Calculated properties

monoclinic BaPbHf2O6 (space group Cm) by GW (G0W0 from PBE) -> calculated Eg^dir 4.846 eV
tetragonal ScGaAs2O8 (space group P-4) by DFT (r2SCAN) -> calculated Eg^dir 4.836 eV
tetragonal ZrO2, (001) in-plane biaxial strain of -1% by GW (G0W0 from PBE) -> calculated Eg^dir 5.662 eV; vs measured: ZrO2 (tetragonal, P42/nmc): smallest direct gap 5.87 eV (film, nanostructure, 5 nm layers in Al2O3 nanolaminate, Al2O3 absorption subtracted, optical transmission and reflection)
Sn2SSe3, two-dimensional (2D) nanosheet by HSE06@PBE -> calculated Eg^dir 1.562 eV